Calculated properties

Calculations on thermal MoSi2 ALD on Si-terminated hexagonal MoSi2(10-11) using a MoF6/SiH3CH3 pulse sequence (doses: 10 Pa for 2 s then 100 Pa for 10 s, with 5 s purges) with a mean-field microkinetic model on r2SCAN+rVV10//rev-vdW-DF2 (worse than guessing on published processes) (remark: this model missed its lab check; some by-products' volatility is assumed; saturation is unsure, as dense layers rebuild the surface; self-limited growth, off the film's composition; the amount may depend on the film's assumed reach; the outcome rests on a by-product's vapour pressure, which is very unsure) yield a net Mo atom uptake per ALD cycle at 200 °C of 2.3 atoms/nm² and a net Si atom uptake per ALD cycle at 200 °C of 1.1 atoms/nm².